Computed values

Q: What does r2SCAN give for Ge in Fd-3m (in biaxial tension in (110), equal strains in the plane, free along its normal)?
A: The average biaxial true stress at 0.8% equibiaxial strain is 1.31 GPa, the average biaxial true stress at 2% equibiaxial strain is 3.16 GPa, the average biaxial true stress at 4% equibiaxial strain is 5.74 GPa, the average biaxial true stress at 6% equibiaxial strain is 7.86 GPa, the average biaxial true stress at 8% equibiaxial strain is 9.52 GPa and the average biaxial true stress at 10% equibiaxial strain is 10.7 GPa.